Simulation summary

compound & symmetry & functional & result \\
\hline
HfCo2Si2 & I4/mmm, No. 139 & r2SCAN & mass per unit volume 8.96 g cm⁻³; energy relative to the most stable decomposition products -11 meV per atom; crystal binding energy relative to isolated atoms 5.72 eV/atom; density of states at the Fermi level 0.40 per eV per atom \\
zinc-blende BeTe & - & r²SCAN+rVV10 & cell volume per atom 22.4 A^3/atom \\
Gd3CdN & Pm-3m, No. 221 & r2SCAN & ΔE_f -0.88 eV/atom \\
Ni2VO4F & I41/amd & r²SCAN+U & largest altermagnetic band splitting 0.38 eV; mean altermagnetic spin-splitting energy ⟨ΔE⟩ 0.079 eV; E(lowest non-altermagnetic order) − E(lowest altermagnetic order) 6.6 meV per magnetic atom \\
Hg2TiSe2 & P-3m1 & r²SCAN+rVV10 & cell volume per atom 24.2 A^3/atom \\
SrFe2O4 & P21/m, No. 11 & r²SCAN+U & calculated bandgap energy 1.65 eV \\
Tm3O4Br & Cmcm, No. 63 & PBE & ΔE_f -3.38 eV/atom \\
KDyS2 & R-3m, No. 166 & rev-vdW-DF2 & ΔE_f -2.00 eV/atom \\
Li5AuO4 & I-4, No. 82 & r2SCAN & mass per unit volume 5.09 g cm⁻³; crystal binding energy relative to isolated atoms 3.88 eV/atom \\
Na4Cu3Cr6Se12 & P2/m, No. 10 & r²SCAN+rVV10 & net spin moment 0.76 μ_B/atom \\
PdPtAl & Pnma & PBE & mass per unit volume 12.27 g cm⁻³; energy relative to the most stable decomposition products -29 meV per atom; crystal binding energy relative to isolated atoms 5.09 eV/atom; density of states at the Fermi level 0.46 per eV per atom \\
K4Pb3Bi3Se10 & C2/m, No. 12 & r²SCAN+rVV10 & mass per unit volume 6.15 g cm⁻³; crystal binding energy relative to isolated atoms 3.21 eV/atom; density of states at the Fermi level 0.49 per eV per atom \\